First-principles data

amorphous indium gallium zinc oxide with an atomic ratio of In:Ga:Zn = 4:1:1, Ga atom (neighbours O at 1.87, 1.90, 1.92 and 2.01 Å; H at 1.78 Å; nearest metal Ga at 3.13 Å; 1.78 Å from the defect) at an O vacancy with one H 4.2 Å away (charge -1; as H on metal; the missing O was bonded to 1 In and 2 Ga; the metals nearest to the vacant site are Zn at 1.7 Å, In at 1.8 Å, In at 2.3 Å, In at 2.4 Å and Ga at 3.5 Å) / HSE06 on r2SCAN geometries (remark: such values missed their lab check; a learned potential made the glass; metals trap two of the electrons, and in HSE06 such forms are almost never as stable as charge +1) / ⁷¹Ga quadrupole coupling C_Q (eQV_zz/h): 9.5 MHz / ηQ: 0.46
HfZrO₄ [#7], Sr_Hf-Ta_Hf, polar orthorhombic phase, Hf and Zr in alternate (001) planes, charge 0, spin 1/2, about C1 symmetry, nucleus: Sr with 8 O at 2.32 to 3.05 Å, part of the defect, 2.33 Å from the atom with the most spin / PBEsol on HSE06 geometries (remark: this charge is never the stable one; the isotropic part lacks core polarization) / isotropic hyperfine interaction constant A_iso for ⁸⁷Sr: -14.4 MHz / ⁸⁷Sr anisotropic hyperfine coupling b (A∥ = a + 2b): -6.85 MHz